YScZn4 (space group P6/mmm) was studied in r2SCAN meta-GGA, where its K0 equals 81 GPa.